Calculated properties

The (100) surface of TaNb6 [I4/mmm] (8.2 Å film) was studied in PBEsol, where its computed band gap equals 0.0 eV.
Within HSE06, a (100) film of SrPd₄Si₄ (~8 Å thick, indexed on the ordered crystal's axes, outermost Pd replaced by Pt) is found to have a computed band gap of 0.0 eV.
BaTeS₃(001) surface [#62] (11.0-Å-thick slab) was studied in HISS, where its computed band gap equals 3.2 eV.
A sheet of WMoSSe₃ [#26] (layer count 3) was studied in r2SCAN+D3(BJ), where its computed band gap equals 1.0 eV.